[r2SCAN+rVV10] NaLiZnS2(10-11) surface (P3m1): surface energy σ = 0.52 J m⁻²
[r2SCAN+rVV10] AgC2O2 (P21/c): mean atomic volume = 11.8 Å³ per atom